Simulation summary

With MACE-MPA-0 (machine-learned potential), we obtain for the (100) tetragonal MnYSiN surface in P4/nmm, tetragonal (7.2 Å thick layer) a surface energy of 1.70 J/m2.
Calculations on the (11-20) rhombohedral PtRh2Ir surface in R-3m, rhombohedral (6.8 Å thick layer) with vdW-DF-cx yield a density of states within about 0.2 eV of the Fermi level of 1.623 states/eV per atom.
With rVV10, we obtain for a 2D sheet of triclinic PdSe6I2 in P-1, triclinic (4 layers thick) an ionization potential of 5.49 eV.
With r2SCAN+rVV10, we obtain for the (010) surface of Mn2SbVO6 in P21/c (5.4 Å film) (remark: not the ground state) a magnetic moment of 1.00 μB/atom.
With DFT (LDA), we obtain for the (10-11) rhombohedral Sb3Te2 surface in R-3m, rhombohedral (10.9 Å thick layer) a computed band gap of 0.00 eV.
With HSE06+D3(BJ), we obtain for a 2D sheet of orthorhombic ScLuS2Br2 in Pmm2, orthorhombic (2 layers thick) (remark: doubtful) an electron affinity of 4.18 eV.
Calculations on monoclinic HgK2Te2 in C2/m, monoclinic with DFT-HSE06 yield an electron effective mass of 0.32 m_e.
With DFT-PBEsol, we obtain for orthorhombic HgCd2Se2Te in Imm2, orthorhombic a lowest optical phonon at the zone centre (negative if imaginary) of 22.66 cm⁻¹.
With DFT-PBEsol, we obtain for Zr12Al5InN6 in P-62m a density of states within about 0.4 eV of the Fermi level of 0.380 states/eV per atom and an energy of mixing from Zr2InN and Zr2AlN in the P63/mmc structure of 2.454 meV/atom.
With DFT-PBEsol, we obtain for triclinic GaAlAg2STe3 in P1, triclinic an electron effective mass of 0.10 m_e.
With PET-OMat-S (machine-learned potential), we obtain for P substituting for S in Lu2S2Te in Immm (1 in 10) a substitution energy of 2.30 eV.
With DFT-r2SCAN, we obtain for Li substituting for Al (11-fold site) in δ-Pd2Al3 in P-3m1 (1 in 18) a density of states within about 0.4 eV of the Fermi level of 0.261 states/eV per atom.